Simulation summary

| formula | case | method | e²qQ/h of ²⁷Al [MHz] | atomic spin population (Voronoi partitioning) [electrons] |
|---|---|---|---|---|
| α-alumina | Rh dopant on an Al site, charge +1, spin 1/2, about C1 symmetry, nucleus: Al with 6 O at 1.82 to 2.05 Å, 2.7 Å from the atom with the most spin | r2SCAN on HSE06 geometries | 6.23 | 0.002 |